DFT results

Mn$_4$NbTi (P$\bar{3}$m1, #164)
functional: DFT-PBEsol
density of electronic states g(E) within roughly 0.4 eV on either side of the Fermi level: 1.390 states/eV per atom